With PBEsol on HSE06 geometries, we obtain for the Mg_Si–P_C pair in 4H-silicon carbide (4H polytype, charge 0, spin 1/2, on the quasi-cubic site of C and the quasi-cubic site of Si, about Cs symmetry, nucleus: Si with 4 C at 1.85 to 1.89 Å, 1.85 Å from the atom with the most spin, mean of 2 alike) a Voronoi spin population of the atom of 0.006 electrons. Calculations on the Zr_Hf–Zr_Hf pair in monoclinic hafnium oxide (P2_1/c, #14) (charge -1, spin 1/2, about C1 symmetry, nucleus: Hf with 7 O at 2.05 to 2.25 Å, 5.76 Å from the atom with the most spin) with PBEsol on HSE06 geometries yield a Voronoi spin population of the atom of 0.011 electrons. With r2SCAN on HSE06 geometries, we obtain for a Mn_Zr center in m-zirconia (charge -1, spin 2, about C1 symmetry, nucleus: Zr with 7 O at 2.06 to 2.31 Å, 3.3 Å from the atom with the most spin) a Voronoi spin population of the atom of 0.007 electrons. With DD-PBE0 on HSE06 geometries, we obtain for Te on P's site next to a vacancy of P in zinc-blende GaP (F-43m) (charge +1, spin 1/2, about C1 symmetry, nucleus: Ga with 2 P at 2.41 to 2.43 Å, 1 Ga at 2.70 Å and 1 Te at 2.89 Å, 3.46 Å from the atom with the most spin) (remark: this charge is never the stable one) a Voronoi spin population of the atom of 0.066 electrons. Calculations on the Se_Si–O_i pair in diamond cubic silicon (charge +1, spin 1/2, about Cs symmetry, nucleus: Si with 4 Si at 2.35 to 2.37 Å, 5.82 Å from the atom with the most spin, mean of 2 alike) with r2SCAN on HSE06 geometries (remark: probably depends on the cell's size) yield a Voronoi spin population of the atom of 0.007 electrons. With PBEsol on HSE06 geometries, we obtain for the Hf_La–Sr_La pair in hexagonal lanthanum oxide (charge +1, spin 1/2, about C1 symmetry, nucleus: La with 8 O at 2.34 to 2.86 Å, 2.81 Å from the atom with the most spin) (remark: a lower, rearranged state exists) a Voronoi spin population of the atom of -0.005 electrons. Calculations on a Mn_Si center in zincblende Si0.5Ge0.5 (an ordered alloy, charge -1, spin 2, about Cs symmetry, nucleus: Ge with 3 Si at 2.37 to 2.39 Å and 1 Mn at 2.52 Å, 2.52 Å from the atom with the most spin) with PBEsol on HSE06 geometries (remark: may be spin-contaminated) yield a Voronoi spin population of the atom of -0.080 electrons. With HSE06, we obtain for Fe on Ge's site in diamond-cubic Ge (Fd-3m) (at the measured lattice, charge -2, spin 2, about D2d symmetry, nucleus: Ge with 4 Ge at 2.44 to 2.46 Å, 3.97 Å from the atom with the most spin, mean of 8 alike) a Voronoi spin population of the atom of 0.016 electrons, a net s-electron spin within the atom's projector augmented-wave sphere of 0.004 electrons, a spin-up minus spin-down p occupation in the atom's PAW sphere of 0.006 electrons and a N_d↑ − N_d↓ in the atom's PAW sphere of 0.001 electrons.